α-Al2O3 in R-3c, H_i–H_i center, charge +2, C1 symmetry, local vibrational mode: the 4th highest of 6, a bend or wag of H across its bond to O
functional: r²SCAN
change in harmonic vibrational wavenumber upon substituting deuterium for both hydrogen atoms in the defect: -324.1 cm⁻¹
ν(H)/ν(D) (harmonic, H → D at both defect H atoms): 1.351
Δω_harm (¹⁶O → ¹⁸O at an O site 0.99 Å from the defect H): -2.1 cm⁻¹

α-quartz SiO2, Pt_Si defect, in its lowest form at each charge
functional: HSEsol
remark: a doubtful state; the supercell may bias an open shell's anisotropy; depends on the cell's size; not checked against measurements
lowest of the three principal elastic dipole components, charge -1, Fermi level pinned to the VBM (positive = lattice dilation): -2.5 eV
intermediate principal double-force moment of the defect (elastic dipole, positive = expansive), charge -1, Fermi level at the top of the valence band: 8.9 eV
largest elastic dipole eigenvalue at charge -1, Fermi energy at the valence-band maximum (positive if the lattice expands): 17.4 eV

3C-SiC in F-43m, B_C defect, 3C polytype, charge 0, spin 1/2, about C1 symmetry, nucleus: Si with 3 C at 1.89 to 1.90 Å and 1 B at 1.92 Å, 1.92 Å from the atom with the most spin
functional: HSE
remark: the isotropic part lacks core polarization
²⁹Si A-tensor principal component of least magnitude: 20.7 MHz
middle principal silicon-29 HFC value by magnitude: 21.2 MHz
largest-magnitude principal component of A(²⁹Si): 21.4 MHz

borophosphosilicate glass with three B and two P to 14 Si (modelled as Si28B6P4O75), reaction B-O + NH3 → B-NH2 + H-O of one molecule with one B-O bond, at one 1.37 Å bond picked for a low transition state, with the attacked B bonded to 3 O, and the leaving O to 1 B and 1 Si at an angle of 144° to the bond
functional: r2SCAN+rVV10
remark: this method missed its lab check on reaction energies; the glass is a bond-switching model
ΔrG at 25 °C and gas partial pressures of 1 bar each: 0.83 eV
ΔrG at 400 °C and gas partial pressures of 1 bar each: 1.49 eV
ΔrG at 900 °C and gas partial pressures of 1 bar each: 2.32 eV

LaNi4Si (lanthanum nickel silicide) in Cmmm, r2SCAN structure, axes c < a < b
functional: r2SCAN + spin-orbit coupling + Boltzmann transport with a constant mean free path
remark: the same calculation in r2SCAN missed its lab check
effective carrier density derived from the magnitude of the averaged Hall coefficient at 295 K: 6.10 ×10²² cm⁻³
Hall mobility per nanometre of carrier mean free path (T = 295 K): 0.813 cm2/V·s

C in Fd-3m, Nb on C's site, charge +1, Nb relaxed off the site, no free-carrier scattering, 1e20 defects/cm³
functional: r2SCAN + T-matrix and Boltzmann transport
remark: this method missed its lab check on dopants that give free carriers
avg. phonon-defect relaxation rate 1/τ_def (f = 4 THz): 4.0 ns⁻¹
avg. phonon-defect relaxation rate 1/τ_def (f = 6 THz): 90 ns⁻¹
avg. phonon-defect relaxation rate 1/τ_def (f = 8 THz): 720 ns⁻¹
avg. phonon-defect relaxation rate 1/τ_def (f = 12 THz): 100 ns⁻¹
avg. phonon-defect relaxation rate 1/τ_def (f = 16 THz): 160 ns⁻¹
avg. phonon-defect relaxation rate 1/τ_def (f = 24 THz): 170 ns⁻¹

H interstitial near the interface between HfO2/SiO2 and Si0.5Ge0.5(001) strained to Si, 6.7 Å into the Si0.5Ge0.5 from interface 1, the upper (001) face of Si0.5Ge0.5 against SiO2, bonded to 1 Ge + 1 Si at charge +1, bonded to 1 Si at charge -1
functional: r²SCAN
remark: one site in one model; includes a wider rearrangement of the stack; its depth differs with its charge; the same calculation in HSE06 missed its lab check
thermodynamic charge transition level ε(+1/-1) referenced to the Si0.5Ge0.5 valence band maximum: 0.08 eV

wurtzite Al0.67Sc0.33N alloyed with Mg at 2.08% of the metal sites and O at 2.08% of the non-metal sites, stress-free, one quasi-random Al31Sc16MgN47O cell, single domain
functional: GGA-PBEsol
remark: not checked against measurements
piezoelectric coefficient e33: 2.83 C m⁻²
piezoelectric coefficient e31: -0.80 C m⁻²
piezoelectric coefficient e15: -0.24 C m⁻²
effective thin-film piezoelectric coefficient e31,f: -2.95 C m⁻²

a free-standing (001) film of 12 cation layers cut from polar orthorhombic (Pca21) ZrO2, polar axis c, with 1 × (F⁻ added on the positive face and O replaced by F on the negative face) per 27 Å² cell
functional: r2SCAN+rVV10
remark: not checked against measurements; rough, as the bare film leaves this phase
surface charge-pair formation energy E_f with respect to the clean film (per pair, HF in, H2O out, favorable if negative): -2.798 eV

free-standing (111) slab of monoclinic (P21/c) HfO2 with 5 cation layers, with 1 × (O added as a peroxide) on each face per 49 Å² cell
functional: r2SCAN+rVV10
remark: not checked against measurements
mean bond length of peroxide O bound to 1 cation (at the surface): 2.13 Å
mean Bader charge of peroxide O bound to 1 cation (at the surface): -0.65 e
mean bond length of peroxide O bound to 2 cations (at the surface): 2.14 Å
mean Bader charge of peroxide O bound to 2 cations (at the surface): -0.74 e

N at the coincidence interface of Ru(0001) with two sheets of graphene, one solute atom per 0.82 nm², matched at 13:16 surface cells, rotated by 13.9°, graphene strained by -1% and -1%
functional: rev-vdW-DF2
remark: the same calculation in r2SCAN missed its lab check; an idealized interface, with no sites tried inside the graphene
solute-induced change in the work of separation per solute atom in the Rice-Wang model, solute on the Ru side after fracture (negative = embrittling): -1.18 eV

hydrolytic cleavage of the Si–O bond in aqueous Si(OH)F2-OH, 3 further explicit waters, in pure water, associative path
functional: r2SCAN-D4/SMD//B3LYP-D4
remark: this method missed its lab check; the change with temperature is unreliable; a lower path may exist
log10 of the reaction rate per bond in 1/s from the Eyring equation for pure water at 80 °C: 2.9
log10 of the reaction rate per bond in 1/s from the Eyring equation for pure water at 160 °C: 3.2

amorphous form of InGaZnO4, O atom (bonded to 2 Ga and 1 Zn; 2.83 Å from the defect) at an O vacancy holding one H (charge -1; as H on metal; the missing O was bonded to 1 In and 3 Ga; nearest metals Ga at 2.0 Å, Ga at 2.2 Å, Ga at 2.5 Å, In at 2.5 Å and In at 2.9 Å)
functional: r²SCAN
remark: such values missed their lab check; a learned potential made the glass; metals trap two of the electrons, and in HSE06 such forms are almost never as stable as charge +1
C_Q (e²qQ/h) of ¹⁷O: 5.12 MHz
quadrupolar asymmetry: 0.62

TiAl intermetallic in P4/mmm, N hopping between interstitial positions, in the slowest direction, along [001]
functional: PBEsol + harmonic transition-state theory on rescaled r2SCAN geometries and vibrations
remark: not checked against measurements; run without spin, though r2SCAN would give the crystal moments; reaching this path from the most stable site may cost more
log10 of the diffusion coefficient in m²/s at 100 °C: -40.0
log10 of the diffusion coefficient in m²/s at 400 °C: -24.7
log10 of the diffusion coefficient in m²/s at 800 °C: -17.5
apparent activation energy of the diffusion coefficient at 400 °C: 2.55 eV
base-10 logarithm of the Arrhenius prefactor for diffusion in m²/s at 400 °C: -5.5

dimerized Si(100) (2×1) with one Si-H bond on every dimer atom vs. a-SiO2 with [OH] = 4.1 nm⁻², initial uptake of Ge2H6 with no inhibitor, precursor at 10 Pa
functional: transition-state theory on r2SCAN+rVV10 (no better than guessing on published processes)
remark: this method missed its lab check on sticking probabilities; first steps on ideal surfaces, not a film's selectivity; one patch of a glass that a learned potential made; the slab has a lower form; this approach missed its lab check on selectivity
common logarithm of the H-terminated Si to SiO2 uptake-rate ratio at T = 400 °C: -4.2
common logarithm of the H-terminated Si to SiO2 uptake-rate ratio at T = 500 °C: -3.5
common logarithm of the H-terminated Si to SiO2 uptake-rate ratio at T = 600 °C: -3.1

P21/c phase of Hf0.5Zr0.5O2, clamped to the polar phase's (001) plane at -3% biaxial strain, in its own lowest orientation, one quasi-random Hf16Zr16O64 cell
functional: HSE06 on r2SCAN+rVV10 geometries
remark: not checked against measurements
energy referenced to the polar Pca21 film: -54.0 meV per formula unit

Si, Nb_i defect, charge +2, spin 3/2, about Td symmetry, nucleus: Si with 4 Si at 2.35 to 2.36 Å, 4.54 Å from the atom with the most spin, mean of 12 alike
functional: HSE
remark: sensitive to the k-mesh; the isotropic part lacks core polarization
isotropic hyperfine interaction with the ²⁹Si nucleus: -1.02 MHz
axial component b of the ²⁹Si hyperfine tensor (A∥ = a + 2b): 0.12 MHz

Ta in Im-3m, free-standing 0.48 nm thick (111) film, 5 atomic layers, 300 K, current along [10-1]
functional: RPBE on rescaled r2SCAN geometries
remark: not checked against measurements; functionals differ widely on its moments
ballistic conductance per unit width: 4.62 G₀/nm
ballistic conductance per unit cross-sectional area: 0.743 ×10¹⁵ S/m²
area-normalized ballistic conductance relative to bulk: 0.441
conductivity relative to bulk at the same constant relaxation time: 0.253

ferroelectric Pca21-phase Hf0.5Zr0.5O2 with uncompensated V_O (3.12% of O sites), (001) film at 0% biaxial strain, one quasi-random Hf16Zr16O62 cell
functional: r2SCAN+rVV10
cell volume normalized per cation site: 33.35 Å^3
mean polar displacement of the anions from their fluorite sites: 0.306 Å
average in-plane normal stress, (σ1 + σ2)/2, tension positive: 0.0 GPa

H substituting for O in a stack of monoclinic HfO2(010) sandwiched between Mo(110) electrodes with 5.6 extra O atoms/nm², 1.8 Å from the electrode's outer plane at interface 1, at a site bonded to 2 Hf + 1 Mo, 9.4×10¹³ per cm²
functional: LAK
remark: one site in one model; not checked against measurements
ΔEf at the gate-electrode Fermi level, H2 and O2 molecules as references: 4.07 eV

the gas-phase reaction Pb(NMe2) → Pb + NMe2
functional: r2SCAN-D4//PBE0-D3(BJ)
remark: not checked against measurements; spin-orbit coupling is treated only roughly
BDE at 298 K: 132.4 kJ/mol

one-atom-thick Ag film lattice-matched to Mo(110)
functional: r2SCAN+rVV10
remark: the clean slab's structure differs between functionals; the added element's arrangement is assumed
d-band center of surface-layer Ag relative to the Fermi level: -4.49 eV

gas-phase dissociative electron attachment e⁻ + Hf(CH2Ph)Cl3 → Hf(CH2Ph)Cl2 + Cl⁻
functional: PBE0-D3(BJ)//ωB97X-D3(BJ)
remark: not checked against measurements
0 K thermochemical threshold energy: 1.48 eV

α-AlF3(01-12) with one added AlF3 unit, reaction AlCl2* + F* → AlFCl2(g) at the added Al atom (originally bonded to 5 F), 1.92 nm² cell
functional: r2SCAN+rVV10
remark: not checked against measurements; a state may be metastable
energy required for desorption of the etch product: 3.17 eV